First-principles data

Zr3Pt2AuAl3 (P-62m) | r2SCAN | main component V_zz of the EFG tensor at Pt: 0.72 ×10²¹ V/m² | Pt-site field-gradient asymmetry parameter: 0.00
Ag5Au2Ca4 (#10) | r2SCAN | main component V_zz of the EFG tensor at Au: 24.8 ×10²¹ V/m² | Au-site field-gradient asymmetry parameter: 0.27 | magnitude of C_Q(Au): 328 MHz | highest zero-field quadrupole resonance frequency of the Au nuclei: 166 MHz
IrO16Ru7 (#71) | r2SCAN | main component V_zz of the EFG tensor at Ir: -20.2 ×10²¹ V/m² | Ir-site field-gradient asymmetry parameter: 0.86 | magnitude of C_Q(Ir): 398 MHz | highest zero-field quadrupole resonance frequency of the Ir nuclei: 222 MHz
AgPt2Sr5 (#140) | r2SCAN | main component V_zz of the EFG tensor at Pt: -16.2 ×10²¹ V/m² | Pt-site field-gradient asymmetry parameter: 0.02
AuNaS2 (#14) | r2SCAN | main component V_zz of the EFG tensor at Au: 21.9 ×10²¹ V/m² | Au-site field-gradient asymmetry parameter: 0.22
Cl6HgNpRb2 (#146) | r2SCAN+U | main component V_zz of the EFG tensor at Hg: 1.02 ×10²¹ V/m² | Hg-site field-gradient asymmetry parameter: 0.00 | magnitude of C_Q(Hg): 9.58 MHz | highest zero-field quadrupole resonance frequency of the Hg nuclei: 4.79 MHz
AuNb2Ni (#123) | r2SCAN | main component V_zz of the EFG tensor at Au: -14.6 ×10²¹ V/m² | Au-site field-gradient asymmetry parameter: 0.00 | magnitude of C_Q(Au): 193 MHz | highest zero-field quadrupole resonance frequency of the Au nuclei: 96.4 MHz
DyPtSi (#62) | r2SCAN | main component V_zz of the EFG tensor at Pt: 15.9 ×10²¹ V/m² | Pt-site field-gradient asymmetry parameter: 0.30
Br6IrRbTl2 (#59) | r2SCAN+rVV10 | main component V_zz of the EFG tensor at Ir: 1.50 ×10²¹ V/m² | Ir-site field-gradient asymmetry parameter: 0.13 | magnitude of C_Q(Ir): 29.6 MHz | highest zero-field quadrupole resonance frequency of the Ir nuclei: 14.8 MHz
AlIr2La2Mg (#72) | r2SCAN | main component V_zz of the EFG tensor at Ir: -18.2 ×10²¹ V/m² | Ir-site field-gradient asymmetry parameter: 0.38 | magnitude of C_Q(Ir): 360 MHz | highest zero-field quadrupole resonance frequency of the Ir nuclei: 184 MHz
Ge4Ir2Y3 (#12) | r2SCAN | main component V_zz of the EFG tensor at Ir: 13.4 ×10²¹ V/m² | Ir-site field-gradient asymmetry parameter: 0.55 | magnitude of C_Q(Ir): 265 MHz | highest zero-field quadrupole resonance frequency of the Ir nuclei: 139 MHz
CsF6HgRh (#149) | r2SCAN | main component V_zz of the EFG tensor at Hg: 16.3 ×10²¹ V/m² | Hg-site field-gradient asymmetry parameter: 0.00